DFT results

- fluorinated monoclinic ZrO2(-111) surface at a F coverage of 18.0 nm⁻², reaction Zr(OCH3)* + F* + CH3OH(g) → Zr(OCH3)2* + HF(g) at a top Zr atom (originally bonded to already come out onto the surface, 6.4 Å from its site, and has 6 F), 1.33 nm² cell of a rebuilt version of the surface: rev-vdW-DF2//r²SCAN+rVV10 (remark: not checked against measurements; includes a rearrangement of the surface; the surface has many rebuilt forms, and lower ones may exist; the surface is metastable, as it has a lower form) reaction energy of the ligand's uptake -0.03 eV
- fluorinated α-Al2O3(0001), θ(F) = 15.3 nm⁻², reaction Al(OH)2* + F* + H2O(g) → Al(OH)3* + HF(g) at a top Al atom (originally bonded to 3 O and 3 F), 1.37 nm² supercell: rev-vdW-DF2//r²SCAN+rVV10 (remark: not checked against measurements) reaction energy of the ligand's uptake 0.31 eV